Computed values

According to r²SCAN (VASP), Pt interstitial at the (111) coherent twin boundary in Si [Fd-3m] (net charge 0 e) (remark: not checked against measurements) has a defect–fault interaction energy at the energetically preferred fault site, negative if attractive of -0.220 eV.